Calculated properties

Task: estimate the OFR2 result for an In substitutional on Ga (In_Ga) (site 1 of 2) in Cu11Ga3 (Pm) (1 out of 6).
Answer: mean density of states in a window of roughly ±0.4 eV centred on E_F 0.302 states/eV per atom

Task: estimate the r²SCAN result for Ti4MoBi(110) (C2/m) (film thickness 12.9 Å).
Answer: surface energy γ 1.64 J m⁻²